Calculations on La substituting for Al and paired with an Al self-interstitial in cubic Al2La (Fd-3m) (most stable configuration found) with PBEsol + dilute-defect thermodynamics (remark: not checked against measurements) yield an effective (Arrhenius) formation energy at 300 °C (stoichiometric crystal) of 4.24 eV, an effective (Arrhenius) formation energy at 300 °C (0.2 at.% excess Al) of 5.23 eV and an effective (Arrhenius) formation energy at 300 °C (0.2 at.% excess La) of 2.94 eV. Calculations on the gas-phase dissociative ionization e⁻ + SFCl → SF⁺ + Cl + 2 e⁻ with PBE0-D3(BJ)//ωB97X-D3(BJ) (remark: not checked against measurements) yield a thermochemical threshold energy at 0 K of 12.93 eV. Calculations on dissociative electron capture by gaseous SiF2(NH3) to form atomic fluorine and SiF(NH3)⁻ (a loose cluster of fragments) with r2SCAN-D4//ωB97X-D3(BJ) (remark: not checked against measurements) yield a thermochemical threshold energy at 0 K of 5.98 eV. With r2SCAN on r2SCAN+rVV10 geometries, we obtain for the adsorbed product of the step O-SiMe2(NMe2)* + H2O2 → O-SiMe2(OOH)* + HNMe2 (earlier: SiMe2(NMe2)2 binds at O-H and loses NMe2 as HNMe2) on SiO2(101) (α-cristobalite, single SiOH: 4.9 nm⁻²) (adsorbed at a surface density of 0.61 × 10¹⁴ per cm²) (remark: the product may have lower forms) a shift of the vacuum level by the adsorbate (relative to the adsorbate-free surface) of -0.15 eV. With CCSD(T)//ωB97X-D3(BJ), we obtain for the gas-phase dissociative ionization e⁻ + MeSH → CH2SH⁺ + H + 2 e⁻ (parent molecule: methanethiol) (remark: not checked against measurements) a thermochemical threshold energy at 0 K of 11.54 eV. With r2SCAN with half a core hole, we obtain for an O atom (neighbours Ga at 1.86 Å (which has 5 O), Zn at 1.88 Å (4 O), In at 2.20 Å (5 O); 3.08 Å from the defect) at an O vacancy (charge 0; the missing O was bonded to 3 In; nearest metals In at 1.8 Å, In at 2.0 Å, In at 2.6 Å, Ga at 3.4 Å and Ga at 4.0 Å) in In-Ga-Zn oxide (amorphous, 1:2:1 metal atomic ratio) (1 eV line broadening, absolute energy scale set by the measured peak of ZnO) (remark: not checked against measurements; a learned potential made the glass; includes a lasting rearrangement of the glass) a peak cross-section of the O K-edge absorption (1st of 4 peaks) of 0.75 Mb, a peak cross-section of the O K-edge absorption (2nd of 4 peaks) of 0.87 Mb, a peak cross-section of the O K-edge absorption (3rd of 4 peaks) of 0.90 Mb and a peak cross-section of the O K-edge absorption (4th of 4 peaks) of 0.77 Mb. With r2SCAN on r2SCAN+rVV10 geometries, we obtain for the reaction Ta-O + H2 → Ta-H + H-O of one molecule with one Ta-O bond in a-Ta2O5 (one representative site, d(Ta–O) = 1.95 Å, ∠Ta–O–Ta = 145°, attacked Ta bound to 6 O, leaving O to 2 Ta) (remark: barely checked against measurements; a learned potential made the glass; other bonds change too; probably about 0.2 eV too low, to judge by coupled cluster on molecules; the search is unsure in glasses with a metal; reducing the cations instead may be far more favourable; the attacked bond doesn't fully break; a higher saddle may lie on the way; the search may have missed a lower form) a transition-state energy (relative to the free gas and the empty glass) of 1.60 eV and an activation barrier (from the molecule's lowest state beside the bond) of 0.69 eV. With r2SCAN+rVV10, we obtain for tetragonal (P42/nmc) Hf0.5Zr0.5O2 with Y on 12.5% of the cation sites, Ge on 6.25% of the cation sites and compensating vacancies on 3.12% of the O sites (stress-free, one quasi-random Hf13Zr13Y4Ge2O62 cell) (remark: the tetragonal cell is distorted, and is tetragonal only on average) an effective coordination number of Y of 7.3, a mean bond length of Y of 2.307 Å, an effective coordination number of Hf of 6.7, a mean bond length of Hf of 2.141 Å, an effective coordination number of Zr of 6.5 and a mean bond length of Zr of 2.146 Å. With TASK, we obtain for a single Si vacancy in the near-interface region of HfO2 on (001)-oriented Si (0.3 Å into the Si from interface 1, the upper (001) face of Si against HfO2, at a site bonded to 2 O + 2 Si) (remark: one site in one model; includes a wider rearrangement of the stack; not converged with the cell's size; the same calculation in HSE06 missed its lab check) a transition level above valence band of Si (0/-2) of 0.85 eV. Calculations on H2O(ads) on the mixed Mo–Si termination of tetragonal MoSi2(110) with detailed balance with unit sticking on rev-vdW-DF2 (remark: this method missed its lab check on binding energies) yield a log10 of the desorption rate constant in s⁻¹ (200 °C) of 8.1, a log10 of the desorption rate constant in s⁻¹ (300 °C) of 9.3 and a log10 of the desorption rate constant in s⁻¹ (400 °C) of 10.0. Calculations on a Ga atom (neighbours O at 1.83, 1.88, 1.97, 2.01 and 2.04 Å; H at 2.05 Å; nearest metal Ga at 2.98 Å; 2.03 Å from the defect) at an O vacancy holding one H (charge 0; as H on metal; the missing O was bonded to 3 Ga; nearest metals Ga at 1.8 Å, Ga at 2.0 Å, Ga at 2.7 Å, Ga at 3.1 Å and Ga at 3.4 Å) in a-In-Ga-O (cation ratio In:Ga = 1:5) with r²SCAN (remark: a learned potential made the glass; this form is never the stable one in HSE06) yield a net s spin on the atom (in its PAW sphere) of 0.005 electrons, a net p spin on the atom (in its PAW sphere) of 0.005 electrons and a net d spin on the atom (in its PAW sphere) of 0.002 electrons. With r2SCAN+rVV10, we obtain for the reaction Si-H + H2S → Si-SH + H2 of one molecule with one Si-H bond in amorphous Si36N22C28H54 (SiCN:H, [H] = 39 at.%) (at one 1.5 Å bond picked as typical, with the attacked Si bonded to 1 H, 1 N and 2 C, and the leaving H to 1 Si, before the molecule comes) (remark: the glass is a bond-switching model) a Bader charge of the attacked Si of 2.77 e and a Bader charge of the leaving H of -0.67 e. Calculations on the aqueous cleavage of the B-O bond of B(OH)2-OSi(OH)3 (a cluster model of borosilicate glass) by H2O2 (keeping its O-O bond) (with 3 extra explicit water molecules and 1 M etchant, via an associative route) with LC-ωPBE-D3(BJ)/SMD//B3LYP-D4 (remark: this method missed its lab check; in ωB97M-V/SMD it lies below a neighboring minimum, so is no barrier from that side) yield a Gibbs energy of the first transition state relative to the separated reactants (B-O forms and H transfer, 25 °C) of 45.1 kJ/mol. Calculations on an O atom (bonded to 2 Ga; 3.91 Å from the defect) at interstitial H (charge +1; as a hydroxyl; nearest metals Ga at 2.4 Å, Zn at 2.5 Å, Zn at 2.5 Å, Zn at 2.6 Å and Zn at 2.8 Å) in amorphous Ga-Zn oxide (Ga:Zn = 1:2) with r²SCAN (remark: not checked against measurements; a learned potential made the glass; includes a lasting rearrangement of the glass; without the cell's charged background, about 0.2 eV higher per unit of positive charge; with the core hole its sign may differ) yield an initial-state O 1s binding-energy shift (relative to its element's mean in the defect-free film) of -0.92 eV and an initial-state O 1s binding-energy shift (relative to the same atom without the defect) of -0.03 eV. Calculations on the (S_N + V_N) complex in AlN (charge 0, atom: S with 4 Al at 2.21 to 2.31 Å, part of the defect) with PBEsol ΔSCF on r2SCAN geometries (remark: such values missed their lab check, which had only other elements) yield a core-level S 2p binding-energy shift (relative to S on N's site at charge +1) of -0.57 eV. Calculations on the reaction PH3(g) → PH2* + H* (dissociative adsorption) at the two atoms of one dimer (bare Ge and bare Ge) on clean Si(001)-(2×1) (periodic surface cell, 2.36 nm²) with transition-state theory on r2SCAN+rVV10 (remark: this method missed its lab check on barriers; the adsorbed state is at another site) yield a log10 of the rate constant of crossing the barrier in s⁻¹ (from the adsorbed state, 400 °C) of 5.2, a log10 of the rate constant of crossing the barrier in s⁻¹ (from the adsorbed state, 600 °C) of 6.8, a log10 of the rate constant of crossing the barrier in s⁻¹ (from the adsorbed state, 800 °C) of 7.9 and a log10 of the rate constant of crossing the barrier in s⁻¹ (from the adsorbed state, 1000 °C) of 8.6.